Computed values

[r2SCAN+rVV10] Ca2ZnN2 (001) [I4/mmm] grown on Mg3BN3 (10-12) [P6_3/mmc]: smallest cross-interface atomic separation = 2.04 Å, interfacial dipole = -0.739 eV
[r2SCAN+rVV10 with HSE06 band edges] CdZnTe2 (100) [P-4m2] [zincblende (110)]/CuInSe2 (101) [I-42d]: VBO (CdZnTe2 relative to CuInSe2) = 0.0777 eV, CBO (CdZnTe2 relative to CuInSe2) = 0.865 eV
[r2SCAN+rVV10] MoS2 (0001) [R3m] grown on PbSe (111) [Fm-3m]: separation work = 0.282 J/m2, smallest cross-interface atomic separation = 3.24 Å, interfacial dipole = 0.876 eV
[r²SCAN] Ca3AsN (Pnma): incompressibility = 65 GPa
[r2SCAN+rVV10 with HSE06 band edges] TiN (100) [Fm-3m] on Tl2BeF4 (001) [Pnma] (remark: this method failed a lab check: a barrier's change between two metals on one substrate): n-type barrier height = 0.727 eV, p-type barrier height = 4.34 eV
[r2SCAN+rVV10] Nb2AlC (0001) [P6_3/mmc] grown on MgO (100) [Fm-3m]: smallest cross-interface atomic separation = 2.56 Å, interfacial dipole = 2.67 eV
[r2SCAN with HSE06 band edges] interface between Sb3Ta and a-HfO2 (remark: a learned potential made the glass; doubtful): p-type barrier height = 3.32 eV
[r2SCAN+rVV10] Er2O2Se (0001) [P-3m1] grown on MoSe2 (0001) [P6_3/mmc]: separation work = 0.381 J/m2, smallest cross-interface atomic separation = 3.09 Å, interfacial dipole = 0.0495 eV
[r2SCAN+rVV10] Re (10-11) [P6_3/mmc] grown on YTaO4 (001) [P2/c] (remark: this method failed a lab check: work of separation): separation work = 1.90 J/m2
[r2SCAN+rVV10] Te3SeO8 (001) [P-1] grown on KCuO2 (010) [Cmcm]: separation work = 0.240 J/m2, smallest cross-interface atomic separation = 2.57 Å, interfacial dipole = 0.732 eV
[r2SCAN with HSE06 band edges] Be/Ge (001) contact: n-type barrier height = 0.684 eV, p-type barrier height = -0.0310 eV
[r2SCAN+rVV10] GeSb2Te4 (0001) [R-3m] grown on MgAl2Se4 (0001) [R-3m]: separation work = 0.200 J/m2, smallest cross-interface atomic separation = 3.71 Å, interfacial dipole = 0.0975 eV
[r2SCAN+rVV10] YSi2 (001) [I4_1/amd] grown on Pd13Te3 (100) [Fd-3m]: separation work = 4.04 J/m2, smallest cross-interface atomic separation = 2.31 Å, Φ(YSi2) − Φ(Pd13Te3) = -0.141 eV
[r2SCAN+rVV10] Bi2Se3 (0001) [R-3m] grown on BaZrO3 (100) [Pm-3m]: separation work = 0.397 J/m2, smallest cross-interface atomic separation = 3.13 Å, interfacial dipole = 0.0107 eV
[r2SCAN+rVV10] Sc2O3 (110) [Ia-3] grown on C (110) [Fd-3m]: smallest cross-interface atomic separation = 1.44 Å
[r2SCAN+rVV10] bilayer with PtTeSe on top of WTeSe: binding energy Eb = 16.4 meV Å⁻², vdW gap width = 3.43 Å, interfacial dipole = 0.130 eV
[r2SCAN+rVV10] ZnSe (100) [F-43m] grown on BaTiO3 (100) [Amm2], fit 2: separation work = 1.13 J/m2, smallest cross-interface atomic separation = 1.92 Å, interfacial dipole = 0.161 eV
[r2SCAN+rVV10] P4/nmm Bi2OS2(001) on Fm-3m SnTe(100): separation work = 0.390 J/m2, smallest cross-interface atomic separation = 3.11 Å, interfacial dipole = -0.114 eV
[r2SCAN+rVV10] P4/mmm TaRu(101) on I4/mcm SrS2(001) (remark: this method failed a lab check: work of separation): separation work = 3.39 J/m2
[r2SCAN+rVV10 with HSE06 band edges] Ca4As2O (101) [I4/mmm]/Al2O3 (01-12) [R-3c], fit 2: VBO (Ca4As2O relative to Al2O3) = 4.44 eV, CBO (Ca4As2O relative to Al2O3) = -1.90 eV
[r2SCAN+rVV10] TiSi2 (010) [Cmcm] grown on Mg2SiO4 (100) [Pnma] (remark: this method failed a lab check: work of separation): separation work = 1.04 J/m2
[r2SCAN+rVV10] MoS2 (0001) [P6_3/mmc] grown on RuGa2 (001) [Fddd]: separation work = 0.784 J/m2, smallest cross-interface atomic separation = 2.44 Å, interfacial dipole = 0.439 eV
[r2SCAN+rVV10] K (110) in contact with N-terminated Ti3AlN (111) (antiperovskite structure): ideal work of separation (W_sep) = 1.12 J/m2, Wad (capped at 2γ_metal) = 0.265 J/m2, contact angle = 0 degrees, interfacial spacing d = 2.22 Å
[r2SCAN+rVV10 with HSE06 band edges] AlSb (110) [F-43m]/Ba5Sb4 (201) [Cmce], fit 2: VBO (AlSb relative to Ba5Sb4) = -0.657 eV, CBO (AlSb relative to Ba5Sb4) = 0.183 eV